Computed values

r²SCAN+rVV10 predicts that the RuO2(110)-supported Pd_4 cluster (bare support) (most stable configuration found, no reaction with the surface) (remark: this method missed its lab check; the slab's magnetism may be an artefact; this method wrongly makes the bulk metal magnetic) has an E_f/atom, referenced to the bulk metal of 1.13 eV.
rev-vdW-DF2 predicts that the m-HfO2(-111)-supported Ti_3 cluster (bare support) (most stable configuration found, no reaction with the surface) (remark: the same calculation in r2SCAN+rVV10 missed its lab check) has an E_f/atom, referenced to the bulk metal of 1.40 eV and an energy released per atom on forming the adsorbed cluster from free gas-phase atoms (positive if exothermic) of 3.98 eV.
DFT-PBEsol gives Pd_5 supported on β-Si3N4 (10-10) with 4.5 NH2 per nm² and 4.5 NH per nm² (most stable configuration found, no reaction with the surface) (remark: the same calculation in r2SCAN+rVV10 missed its lab check) an E_f/atom, referenced to the bulk metal of 1.63 eV, an energy released per atom on forming the adsorbed cluster from free gas-phase atoms (positive if exothermic) of 2.81 eV and a binding energy relative to separate adsorbed clusters of 3 and 2 atoms (positive if bound) of 2.27 eV.